Computed values

With r²SCAN+rVV10, we obtain for orthorhombic B2Br4Cl6N2P2 (space group Cmce, No. 64) a nearest neighbours (B–N) of 1.54 Å, a nearest neighbours (P–N) of 1.56 Å, a nearest neighbours (P–Cl) of 1.97 Å and a nearest neighbours (B–Br) of 2.02 Å. With r²SCAN, we obtain for rhombohedral Ga4LaNi2Ru (space group R-3m, No. 166) a nearest neighbours (Ni–Ga) of 2.47 Å, a nearest neighbours (Ru–Ga) of 2.54 Å and a nearest neighbours (La–Ga) of 3.11 Å. Calculations on trigonal Fe2Si3 (space group P-3m1, No. 164) with r²SCAN yield a nearest neighbours (Fe–Si) of 2.27 Å. With r²SCAN, we obtain for trigonal AcAu2Si2Y (space group P-3m1, No. 164) a nearest neighbours (Au–Si) of 2.52 Å, a nearest neighbours (Y–Au) of 3.11 Å and a nearest neighbours (Ac–Si) of 3.36 Å. Calculations on tetragonal F2I2K2Pb (space group I4/mmm, No. 139) with r²SCAN+rVV10 yield a nearest neighbours (Pb–F) of 2.41 Å, a nearest neighbours (Pb–I) of 3.19 Å and a nearest neighbours (K–F) of 3.21 Å. With r²SCAN, we obtain for trigonal Ag4In2Mg3Zn2 (space group P-3m1, No. 164) a nearest neighbours (Ag–Zn) of 2.63 Å, a nearest neighbours (Mg–Ag) of 2.74 Å, a nearest neighbours (Ag–In) of 2.81 Å and a nearest neighbours (Mg–Zn) of 2.84 Å. With r²SCAN+U, we obtain for orthorhombic CoCu2O7Sr2Y (space group Ima2, No. 46) a nearest neighbours (Co–O) of 1.82 Å, a nearest neighbours (Cu–O) of 1.92 Å, a nearest neighbours (Y–O) of 2.37 Å and a nearest neighbours (Sr–O) of 2.42 Å. Calculations on cubic CrMnRuSn (space group F-43m, No. 216) with r²SCAN yield a nearest neighbours (Cr–Mn) of 2.72 Å, a nearest neighbours (Cr–Sn) of 2.72 Å and a nearest neighbours (Mn–Ru) of 2.72 Å. Calculations on monoclinic BrClHNa3 (space group P21/m, No. 11) with r²SCAN+rVV10 yield a nearest neighbours (Na–H) of 2.15 Å, a nearest neighbours (Na–Cl) of 2.71 Å and a nearest neighbours (Na–Br) of 2.91 Å. With r²SCAN+rVV10, we obtain for monoclinic AsGe2Te6 (space group C2/c, No. 15) a nearest neighbours (As–Te) of 2.73 Å, a nearest neighbours (Te–Te) of 2.79 Å and a nearest neighbours (Ge–Te) of 2.82 Å. With r²SCAN+U, we obtain for monoclinic CeCr2K3O8 (space group Cm, No. 8) a nearest neighbours (Cr–O) of 1.62 Å, a nearest neighbours (Ce–O) of 2.16 Å and a nearest neighbours (K–O) of 2.56 Å. Calculations on monoclinic Mo3PtRh6 (space group P21/m, No. 11) with r²SCAN yield a nearest neighbours (Mo–Rh) of 2.66 Å, a nearest neighbours (Rh–Rh) of 2.68 Å and a nearest neighbours (Rh–Pt) of 2.71 Å. With r²SCAN, we obtain for tetragonal Ga2LaNi2 (space group I4/mmm, No. 139) a nearest neighbours (Ni–Ga) of 2.37 Å and a nearest neighbours (La–Ni) of 3.25 Å. Calculations on monoclinic Cl4H4LuN (space group C2/c, No. 15) with r²SCAN+rVV10 yield a nearest neighbours (N–H) of 1.02 Å, a nearest neighbours (H–Cl) of 2.23 Å and a nearest neighbours (Lu–Cl) of 2.48 Å. With r²SCAN+rVV10, we obtain for monoclinic Ag2Br6K2Mg (space group C2/m, No. 12) a nearest neighbours (Ag–Br) of 2.56 Å, a nearest neighbours (Mg–Br) of 2.66 Å and a nearest neighbours (K–Br) of 3.23 Å. With r²SCAN, we obtain for orthorhombic Au7ScZn5 (space group Imm2, No. 44) a nearest neighbours (Zn–Zn) of 2.62 Å, a nearest neighbours (Au–Zn) of 2.64 Å and a nearest neighbours (Sc–Au) of 2.93 Å.